Calculated properties

the aqueous cleavage of the Si-N bond of Si(NH2)3-NHSi(CH3)3 (a cluster model of SiCN) by HF, 3 further explicit waters, etchant at 1 mol/L, associative path by ωB97M-V/SMD//B3LYP-D4 (remark: this method missed its lab check) => ΔG of the reactant complex vs. separated reactants (25 °C) -5.9 kJ mol⁻¹, first transition-state free energy referenced to the reactants at infinite separation (silicon–fluorine bond formation, 25 °C) 6.3 kJ mol⁻¹, relative free energy ΔG of the adduct IM1 at 25 °C (separated reactants taken as zero) -47.3 kJ mol⁻¹, Gibbs energy ΔG of the 2nd intermediate (addition complex) relative to the infinitely separated reactants at 25 °C -8.7 kJ mol⁻¹, G(TS3, H transfer) − G(isolated reactants) at 25 °C 7.5 kJ mol⁻¹, relative Gibbs energy of intermediate 3 (adduct, 25 °C, separated reactants = 0) -17.9 kJ mol⁻¹
amorphous InGaZnO_x (In/Ga/Zn molar ratio 4/1/1), Ga atom (bonded to 4 O; 3.10 Å from the defect) at interstitial H (charge +1; as a hydroxyl; nearest metals In at 2.5 Å, In at 2.6 Å, In at 2.8 Å, Ga at 3.1 Å and In at 3.1 Å) by HSE06 on r²SCAN geometries (remark: such values missed their lab check; a learned potential made the glass) => ⁷¹Ga C_Q 15.9 MHz